Calculated properties

[PBE+D3(BJ)] tin mercury selenide (SnHgSe2) (space group #8): shortest Sn–neighbor distance in the first coordination shell = 2.624 Å, maximum distance from Sn to its first-shell neighbors = 2.738 Å
[PBEsol] ordered Sn0.5Si0.5O2 (space group #7): shortest Sn–neighbor distance in the first coordination shell = 1.939 Å, maximum distance from Sn to its first-shell neighbors = 1.946 Å
[PBEsol] tin germanide (SnGe2) (space group #12): shortest Sn–neighbor distance in the first coordination shell = 2.627 Å, maximum distance from Sn to its first-shell neighbors = 2.815 Å
[PBEsol] cesium zinc tin sulfide (Cs6ZnSnS6) (space group #8): shortest Sn–neighbor distance in the first coordination shell = 2.387 Å, maximum distance from Sn to its first-shell neighbors = 2.418 Å
[PBE] tin germanide (SnGe5) (space group #12): shortest Sn–neighbor distance in the first coordination shell = 2.645 Å, maximum distance from Sn to its first-shell neighbors = 2.681 Å
[PBE] ordered Sn0.2Si0.8 (space group #8): shortest Sn–neighbor distance in the first coordination shell = 2.564 Å, maximum distance from Sn to its first-shell neighbors = 2.618 Å
[PBE] manganese iron tin germanide (MnFe5Sn2Ge2) (space group #8): shortest Sn–neighbor distance in the first coordination shell = 2.592 Å, maximum distance from Sn to its first-shell neighbors = 2.993 Å
[PBEsol] ordered Sn0.25Ge0.375Si0.375 (space group #8): shortest Sn–neighbor distance in the first coordination shell = 2.541 Å, maximum distance from Sn to its first-shell neighbors = 2.766 Å
[r²SCAN+D3(BJ)] tantalum tin selenide (TaSn3Se8) (space group #10): shortest Sn–neighbor distance in the first coordination shell = 2.687 Å, maximum distance from Sn to its first-shell neighbors = 2.768 Å
[PBE] magnesium tin oxide (MgSn5O6) (space group #8): shortest Sn–neighbor distance in the first coordination shell = 2.230 Å, maximum distance from Sn to its first-shell neighbors = 2.281 Å
[PBEsol] intermetallic Ag4CuNiSn2 (space group #6): shortest Sn–neighbor distance in the first coordination shell = 2.734 Å, maximum distance from Sn to its first-shell neighbors = 3.026 Å
[PBEsol] hafnium tin oxide (HfSn3O8) (space group #47), +4.5% (010) biaxial strain, out-of-plane dimension fixed (remark: doubtful): shortest Sn–neighbor distance in the first coordination shell = 2.088 Å
[PBEsol] SnSiS2Se2 (space group C2): shortest Sn–neighbor distance in the first coordination shell = 2.444 Å, maximum distance from Sn to its first-shell neighbors = 2.547 Å
[LDA] ZrSnHf2Si2O12 (space group #5): shortest Sn–neighbor distance in the first coordination shell = 1.917 Å, maximum distance from Sn to its first-shell neighbors = 1.917 Å
[PBEsol] intermetallic Ag3Cu3Sn2 (space group #6): shortest Sn–neighbor distance in the first coordination shell = 2.679 Å, maximum distance from Sn to its first-shell neighbors = 3.285 Å
[LDA] SnGe2SiO8 (space group C2/m): shortest Sn–neighbor distance in the first coordination shell = 2.010 Å, maximum distance from Sn to its first-shell neighbors = 2.021 Å
[PBE] Sn2Pt2S7Se (space group #8): shortest Sn–neighbor distance in the first coordination shell = 2.578 Å, maximum distance from Sn to its first-shell neighbors = 2.705 Å
[r²SCAN+rVV10] SnReSe2Te2 (space group #6): shortest Sn–neighbor distance in the first coordination shell = 2.765 Å, maximum distance from Sn to its first-shell neighbors = 3.046 Å
[r2SCAN] tin silicide (SnSi11) (space group #8): shortest Sn–neighbor distance in the first coordination shell = 2.522 Å, maximum distance from Sn to its first-shell neighbors = 2.577 Å
[PBE] Sn4SSeTe2 (space group P2/m): shortest Sn–neighbor distance in the first coordination shell = 2.968 Å, maximum distance from Sn to its first-shell neighbors = 3.195 Å
[rev-vdW-DF2] ZnSn2GeO4 (space group #8): shortest Sn–neighbor distance in the first coordination shell = 2.108 Å, maximum distance from Sn to its first-shell neighbors = 2.376 Å
[r²SCAN+D3(BJ)] tin platinum selenide (SnPtSe4) (space group #10): shortest Sn–neighbor distance in the first coordination shell = 2.673 Å, maximum distance from Sn to its first-shell neighbors = 2.706 Å
[PBEsol] Si3GeSn2 (space group Cm): shortest Sn–neighbor distance in the first coordination shell = 2.530 Å, maximum distance from Sn to its first-shell neighbors = 2.749 Å
[LDA] SnGeSiN4 (space group #11): shortest Sn–neighbor distance in the first coordination shell = 1.977 Å, maximum distance from Sn to its first-shell neighbors = 2.034 Å
[r²SCAN+rVV10] Sn3GeSe4 (space group Pm): shortest Sn–neighbor distance in the first coordination shell = 2.732 Å, maximum distance from Sn to its first-shell neighbors = 2.796 Å
[PBE] Si6Ge5Sn (space group #8): shortest Sn–neighbor distance in the first coordination shell = 2.549 Å, maximum distance from Sn to its first-shell neighbors = 2.643 Å
[rev-vdW-DF2] Sn2Ge2Se3Te (space group #6): shortest Sn–neighbor distance in the first coordination shell = 2.796 Å, maximum distance from Sn to its first-shell neighbors = 3.488 Å
[r²SCAN+D3(BJ)] Ti2Sn2S5Se3 (space group Pm): shortest Sn–neighbor distance in the first coordination shell = 2.541 Å, maximum distance from Sn to its first-shell neighbors = 2.669 Å
[PBE] ordered Sn0.125Ge0.875 (space group #8): shortest Sn–neighbor distance in the first coordination shell = 2.623 Å, maximum distance from Sn to its first-shell neighbors = 2.667 Å
[PBEsol] tin silicide (SnSi2) (space group #12): shortest Sn–neighbor distance in the first coordination shell = 2.564 Å, maximum distance from Sn to its first-shell neighbors = 2.762 Å
[PBE+D3(BJ)] SnSSe (space group #8): shortest Sn–neighbor distance in the first coordination shell = 2.592 Å, maximum distance from Sn to its first-shell neighbors = 2.714 Å
[r2SCAN] monoclinic K2SnBr6: shortest Sn–neighbor distance in the first coordination shell = 2.621 Å, maximum distance from Sn to its first-shell neighbors = 2.635 Å